* initially clean W(110) surface with F at a coverage of 4.7 × 10¹⁴ cm⁻², recoil ejection of F from the surface, 0.85 nm² slab at 0 K, outermost F with 2 bonds to substrate W, launched at 5.708 eV along the outward normal, single run: r²SCAN molecular dynamics (remark: may be off, as the trajectory didn't conserve energy well) outward normal displacement of F at t = 7.31 fs 0.54 Å, outward normal displacement of F at t = 15.82 fs 1.07 Å, outward normal displacement of F at t = 24.42 fs 1.51 Å, outward normal displacement of F at t = 37.1 fs 2.04 Å, outward normal displacement of F at t = 52.54 fs 2.57 Å, outward normal displacement of F at t = 67.38 fs 3.01 Å
* surface obtained by adding 6.8 HF units per nm² to clean Si(100) with p(2×2) dimer buckling, recoil ejection of F from the surface, outward normal impulse on an outermost fluorine atom bound to 1 surface silicon atom, recoil energy 8.629 eV, one trajectory in a 1.18 nm² simulation cell at 0 K: r²SCAN molecular dynamics outward normal displacement of F at t = 5.96 fs 0.54 Å, outward normal displacement of F at t = 12.88 fs 1.06 Å, outward normal displacement of F at t = 21.25 fs 1.58 Å, outward normal displacement of F at t = 30.25 fs 2.03 Å, outward normal displacement of F at t = 42.25 fs 2.52 Å, outward normal displacement of F at t = 57.25 fs 3.02 Å